Simulation summary

Ga4NP2As (space group P-4m2) by r2SCAN → a-axis lattice constant 3.744 Å, c-axis lattice parameter 10.43 Å, ρ_calc 4.884 g cm⁻³, average nearest-neighbor distance 2.250 Å
Pb4STe3 (space group C2/m), uniaxial [010] strain of -0.75% by r2SCAN → a-axis lattice constant 15.05 Å, unit cell dimension b 4.488 Å, c-axis lattice parameter 7.828 Å, ρ_calc 7.936 g cm⁻³, average nearest-neighbor distance 3.122 Å, min. Pb–1NN distance 3.047 Å